Simulation summary

We ran DD-PBE0 on HSE06 geometries on a F–Ca defect pair (FO–CaHf) in m-HfO2 (charge 0, spin 1/2, on the O site with 3 Hf at a mean 2.08 Å, about C1 symmetry, nucleus: F with 2 Hf at 2.09 to 2.22 Å and 1 Ca at 2.23 Å, part of the defect, 2.94 Å from the atom with the most spin) (remark: this charge is never the stable one) and found that its isotropic ¹⁹F hyperfine coupling constant is -0.09 MHz, its axial component b of the fluorine-19 hyperfine interaction (A∥ = a_iso + 2b) is 3.08 MHz and its site spin magnetisation (Voronoi-cell integration) is 0.001 electrons.
When F on O's site next to Si on La's site in hexagonal La2O3 (space group P-3m1) (charge +1, spin 1/2, on the O site with 6 La at a mean 2.73 Å, about C1 symmetry, nucleus: F with 5 La at 2.55 to 2.89 Å, part of the defect, 2.73 Å from the atom with the most spin) is calculated with DD-PBE0 on HSE06 geometries (remark: this charge is never the stable one; the cell is far too small for this state), the isotropic ¹⁹F hyperfine coupling constant is 2.40 MHz, the axial component b of the fluorine-19 hyperfine interaction (A∥ = a_iso + 2b) is -0.43 MHz and the site spin magnetisation (Voronoi-cell integration) is 0.002 electrons.